Calculated properties

With DFT-r2SCAN, we obtain for copper interstitial in amorphous AlN (EF at midgap) (remark: not checked against measurements; a learned potential made the glass) a most stable charge state of 1 e.
With HSE06 on r²SCAN geometries, we obtain for potassium interstitial at the 30° Shockley partial in cubic Si (space group Fd-3m) (Burgers vector 1/6⟨112⟩, line along ⟨110⟩, glide plane (111), core structure: glide set, with its core atoms paired along the line, one defect per 15.4 Å of line) (remark: not checked against measurements) a most stable charge state (at the core, Fermi level at mid-gap) of 1 e, a most stable charge state (in the bulk, Fermi level at mid-gap) of 1 e and a transition level above the bulk valence band (+1/-1, in the bulk) of 0.87 eV.